Calculated properties

At the LDA level, the Ti-Pt compound TiPt₂ (Cmcm) shows a density of states within about 0.2 eV of the Fermi level of 0.867 states/eV per atom. At the GGA-PBEsol level, the hafnium niobium titanium nitride HfNbTi₂N₂ (Pm) (cell parameters taken from HfZrTi₂N₂) shows a density of states within about 0.2 eV of the Fermi level of 0.479 states/eV per atom, a Drude plasma energy (mean over directions) of 3.370 eV and a resistivity times mean free path, ρλ (mean over directions) of 16.42 10⁻¹⁶ Ω m². At the BEEF-vdW level, the La-Cu-Zn compound LaCu₂Zn₂ (I4/mmm) (+1% isotropic strain within the (110) plane) shows a density of states within about 0.2 eV of the Fermi level of 0.678 states/eV per atom, an energy relative to the unstrained cell of 0.724 meV/atom and a mean in-plane stress, positive in tension of 0.556 GPa. At the LDA (VWN) level, Pt2CuAl (P4/mmm) shows a density of states within about 0.2 eV of the Fermi level of 0.186 states/eV per atom and a mean Fermi velocity of 5.811 10⁵ m/s. According to rMS-RPBEl, Nb2AlC (R-3m) (+3% biaxial strain in the (0001) plane) has a density of states within about 0.2 eV of the Fermi level of 0.496 states/eV per atom and a mean Fermi velocity of 4.497 10⁵ m/s. According to GGA-PBEsol, Ni5SiP (P4/mmm) has a density of states within about 0.2 eV of the Fermi level of 0.575 states/eV per atom, a shear modulus (Hill average) of 88.52 GPa, a Young's modulus (Hill average) of 235.1 GPa, an elastic constant C11 of 335.2 GPa, an elastic constant C12 of 157.3 GPa and an elastic constant C13 of 187.2 GPa. At the r2SCAN+D3(BJ)-ATM+SOC level, the hafnium zirconium vanadium nitride Hf₂ZrVN₄ (P6̄m2) (cell parameters taken from Hf₂ZrTiN₄) shows a density of states within about 0.2 eV of the Fermi level of 0.562 states/eV per atom. At the vdW-DF2 level, the W-Al compound WAl (Fd3̄m) shows a density of states within about 0.2 eV of the Fermi level of 0.315 states/eV per atom and a mean Fermi velocity of 4.471 10⁵ m/s. At the mBEEF level, the rubidium sodium calcium fluoride Rb₂NaCaF₆ (Fm3̄m) (remark: doubtful: the average over energy may be far from the value at the Fermi level itself, and can even change the other way) shows a density of states within about 0.2 eV of the Fermi level of 2.175 states/eV per atom. According to rMS-RPBEl, NbNiSi (P4/nmm) has a density of states within about 0.2 eV of the Fermi level of 0.798 states/eV per atom. At the r²SCAN level, the magnesium copper phosphide Mg₂Cu₃P (R3̄m) (cell parameters taken from Mg₂Cu₃As) shows a density of states within about 0.2 eV of the Fermi level of 0.257 states/eV per atom. According to BEEF-vdW, the lanthanum indium telluride La₂InTe (Cmcm) has a density of states within about 0.2 eV of the Fermi level of 0.862 states/eV per atom. At the GGA-PBEsol level, TiCu3 (Pm-3m) shows a density of states within about 0.2 eV of the Fermi level of 1.474 states/eV per atom, a mean Fermi velocity of 2.251 10⁵ m/s, a spin polarisation near the Fermi level of 23.79 %, a largest spin moment on one atom of 0.526 μB, a Drude plasma energy (mean over directions) of 4.758 eV and a resistivity times mean free path, ρλ (mean over directions) of 6.675 10⁻¹⁶ Ω m². At the r²SCAN level, vanadium monoxide (P4/nmm) shows a density of states within about 0.2 eV of the Fermi level of 0.673 states/eV per atom and a mean Fermi velocity of 3.804 10⁵ m/s. At the r2SCAN+rVV10 level, the tantalum titanium carbide Ta₂TiC₃ (I4/mmm) shows a density of states within about 0.2 eV of the Fermi level of 0.303 states/eV per atom. According to OFR2, the hafnium tungsten silicide HfWSi (Ima2) has a density of states within about 0.2 eV of the Fermi level of 0.508 states/eV per atom. According to HSE06, the Ta-Al compound TaAl (P6̄m2) has a density of states within about 0.2 eV of the Fermi level of 0.326 states/eV per atom and a mean Fermi velocity of 7.867 10⁵ m/s. According to r2SCAN-L, the Mg-Sc-Pt-Au compound MgScPtAu (F4̄3m) has a density of states within about 0.2 eV of the Fermi level of 0.519 states/eV per atom and a mean Fermi velocity of 7.577 10⁵ m/s. According to HSE06, ZrTaNbSi6 (P2) has a density of states within about 0.2 eV of the Fermi level of 0.181 states/eV per atom. According to HSEsol+SOC, Mg2HfZrCu4 (P4/mmm) has a density of states within about 0.2 eV of the Fermi level of 0.338 states/eV per atom. According to MS-PBEl, HfTaSi₂C₄ (P3m1) has a density of states within about 0.2 eV of the Fermi level of 0.258 states/eV per atom. At the rev-vdW-DF2 level, the In-Lu-Zn compound InLuZn (P6̄2m) (remark: doubtful) shows a density of states within about 0.2 eV of the Fermi level of 0.409 states/eV per atom. At the GGA-PBEsol level, V5Mo2 (I4/mmm) (at 2.5 GPa) shows a density of states within about 0.2 eV of the Fermi level of 1.160 states/eV per atom. At the LAK level, PtAg3Zn4 (P4/mmm) shows a density of states within about 0.2 eV of the Fermi level of 0.265 states/eV per atom.